Calculated properties

With r2SCAN+rVV10 with HSE06 band edges, we obtain for Fm-3m Au(100) on P-3m1 La2O3(01-11), fit 3 (remark: this method failed a lab check: a barrier's change between two metals on one substrate) an electron barrier of 3.01 eV and a hole barrier of 2.26 eV. Calculations on Im-3m Ta(100) on Fm-3m Cs2PbCl6(100) with r2SCAN+rVV10 with HSE06 band edges (remark: this method failed a lab check: a barrier's change between two metals on one substrate) yield an electron barrier of 0.545 eV and a hole barrier of 1.88 eV. Calculations on PtGa2 in contact with AlAs (001) with r2SCAN with HSE06 band edges (remark: this method failed a lab check: a barrier's change between two contacts on one III–V crystal; this method failed a lab check: a barrier's change between two nitrides or other such compounds on Si or Ge) yield an electron barrier of 0.975 eV and a hole barrier of 1.02 eV. Calculations on a tetragonal TaAs (101)/rhombohedral CsICl2 (11-20) Schottky contact with r2SCAN+rVV10 with HSE06 band edges (remark: this method failed a lab check: a barrier's change between two metals on one substrate) yield an electron barrier of 1.20 eV and a hole barrier of 2.01 eV. With r2SCAN+rVV10 with HSE06 band edges, we obtain for Fm-3m Au(111) on R-3 MgPSe3(0001) (remark: this method failed a lab check: a barrier's change between two metals on one substrate) an electron barrier of 0.763 eV and a hole barrier of 2.24 eV. With r2SCAN+rVV10 with HSE06 band edges, we obtain for the Co (0001)–polar orthorhombic hafnia-type HfO2 (210) interface an electron barrier of 2.64 eV. Calculations on the W (110)–Sc2Si2O7 (110) interface with r2SCAN+rVV10 with HSE06 band edges yield an electron barrier of 1.88 eV. With r2SCAN+rVV10 with HSE06 band edges, we obtain for monolayer GaTe on ZrSiTe (remark: this method failed a lab check: a barrier's change between two contacts, against spectra) an electron barrier of 1.31 eV and a hole barrier of 0.808 eV. Calculations on the Ga (010)–corundum-type Al2O3 (0001) interface with r2SCAN+rVV10 with HSE06 band edges yield an electron barrier of 4.73 eV. Calculations on V in contact with SiGe (110) with r2SCAN with HSE06 band edges yield an electron barrier of 0.613 eV and a hole barrier of 0.422 eV. With r2SCAN+rVV10 with HSE06 band edges, we obtain for a tetragonal BaNb4O6 (001)/rhombohedral CuGaO2 (01-12) Schottky contact (remark: this method failed a lab check: a barrier's change between two metals on one substrate) an electron barrier of 0.679 eV and a hole barrier of 1.76 eV. With r2SCAN+rVV10 with HSE06 band edges, we obtain for a cubic LaNi2 (110)/rhombohedral NaInSe2 (01-12) Schottky contact (remark: this method failed a lab check: a barrier's change between two metals on one substrate) an electron barrier of -0.0942 eV and a hole barrier of 1.88 eV. Measurements on Pd on GaN find a Schottky barrier for electrons of 0.96 eV and a Schottky barrier for holes of 1.5 eV (chemically cleaned, air-exposed surface, SXPS). Calculations on Fm-3m Pd(110) on P63mc GaN(11-20), fit 2 with r2SCAN+rVV10 with HSE06 band edges (remark: this method failed a lab check: a barrier's change between two metals on one substrate) yield an electron barrier of 1.49 eV and a hole barrier of 1.71 eV. Calculations on Lu in contact with Si (110) with r2SCAN with HSE06 band edges yield an electron barrier of 0.475 eV and a hole barrier of 0.644 eV. With r2SCAN+rVV10 with HSE06 band edges, we obtain for a cubic Nb (100)/rhombohedral NaHF2 (01-12) Schottky contact (remark: this method failed a lab check: a barrier's change between two metals on one substrate) an electron barrier of 1.32 eV and a hole barrier of 8.09 eV. With r2SCAN+rVV10 with HSE06 band edges, we obtain for a hexagonal Hf2S (0001)/rhombohedral KHoS2 (10-14) Schottky contact, fit 4 (remark: this method failed a lab check: a barrier's change between two metals on one substrate; 4f levels left out) an electron barrier of 0.253 eV and a hole barrier of 2.93 eV. Calculations on a cubic Pt (100)/rhombohedral Ga3PO7 (11-20) Schottky contact with r2SCAN+rVV10 with HSE06 band edges (remark: this method failed a lab check: a barrier's change between two metals on one substrate) yield an electron barrier of 2.17 eV and a hole barrier of 3.30 eV. Calculations on the Pt (100)/HfSe2 monolayer junction with r2SCAN+rVV10 with HSE06 band edges (remark: the sheet didn't stay whole; this method failed a lab check: a barrier's change between two contacts, against spectra) yield an electron barrier of 0.788 eV and a hole barrier of 0.348 eV. With r2SCAN+rVV10 with HSE06 band edges, we obtain for P63/mmc Pt2B(0001) on Fm-3m MgO(100), fit 2 (remark: this method failed a lab check: a barrier's change between two metals on one substrate) an electron barrier of 4.09 eV and a hole barrier of 2.60 eV. Calculations on an orthorhombic Ni2Si (100)/trigonal Te (10-10) Schottky contact with r2SCAN+rVV10 with HSE06 band edges (remark: this method failed a lab check: a barrier's change between two metals on one substrate) yield an electron barrier of 0.223 eV and a hole barrier of 0.189 eV. Calculations on a cubic Cu (100)/cubic CaO (100) Schottky contact with r2SCAN+rVV10 with HSE06 band edges (remark: this method failed a lab check: a barrier's change between two metals on one substrate) yield an electron barrier of 2.49 eV and a hole barrier of 2.82 eV. Calculations on a hexagonal Ru (0001)/rhombohedral Sr2NI (0001) Schottky contact with r2SCAN+rVV10 with HSE06 band edges (remark: this method failed a lab check: a barrier's change between two metals on one substrate) yield an electron barrier of 0.785 eV and a hole barrier of 2.01 eV. With r2SCAN+rVV10 with HSE06 band edges, we obtain for a cubic TiN (100)/cubic NdN (100) Schottky contact (remark: this method failed a lab check: a barrier's change between two metals on one substrate; 4f levels left out) an electron barrier of -0.451 eV and a hole barrier of 0.946 eV. With r2SCAN+rVV10 with HSE06 band edges, we obtain for a tetragonal TiAl (101)/cubic RbCl (110) Schottky contact, fit 4 (remark: this method failed a lab check: a barrier's change between two metals on one substrate) an electron barrier of 1.19 eV and a hole barrier of 5.10 eV. With r2SCAN+rVV10 with HSE06 band edges, we obtain for Pt(111) on Hf-ended SrHfO3(010) (orthorhombic perovskite structure) an electron barrier of 3.49 eV. With r2SCAN+rVV10 with HSE06 band edges, we obtain for the W (110)/SnO monolayer junction (remark: the sheet didn't stay whole; this method failed a lab check: a barrier's change between two contacts, against spectra) an electron barrier of 1.79 eV and a hole barrier of 2.20 eV. Calculations on YSi in contact with AlGaAs2 (001) with r2SCAN with HSE06 band edges (remark: this method failed a lab check: a barrier's change between two contacts on one III–V crystal; this method failed a lab check: a barrier's change between two nitrides or other such compounds on Si or Ge) yield an electron barrier of 0.550 eV and a hole barrier of 1.19 eV. Calculations on a TiSi2 (010) (Cmcm)/cubic Ca3SnO (100) Schottky contact with r2SCAN+rVV10 with HSE06 band edges (remark: this method failed a lab check: a barrier's change between two metals on one substrate) yield an electron barrier of 0.897 eV and a hole barrier of -0.656 eV. Calculations on a cubic Mo (110)/monoclinic Ca3WO6 (010) Schottky contact with r2SCAN+rVV10 with HSE06 band edges (remark: this method failed a lab check: a barrier's change between two metals on one substrate) yield an electron barrier of 0.401 eV and a hole barrier of 4.22 eV. Calculations on a cubic Al (110)/monoclinic ZrMo2O8 (001) Schottky contact with r2SCAN+rVV10 with HSE06 band edges (remark: this method failed a lab check: a barrier's change between two metals on one substrate) yield an electron barrier of 0.268 eV and a hole barrier of 4.06 eV. Calculations on a cubic Cu (100)/orthorhombic SrCO3 (101) Schottky contact with r2SCAN+rVV10 with HSE06 band edges (remark: this method failed a lab check: a barrier's change between two metals on one substrate) yield an electron barrier of 2.77 eV and a hole barrier of 3.63 eV. Calculations on the Nb2CS2/TiS3 monolayer junction with r2SCAN+rVV10 with HSE06 band edges (remark: this method failed a lab check: a barrier's change between two contacts, against spectra) yield an electron barrier of 0.867 eV and a hole barrier of 0.248 eV.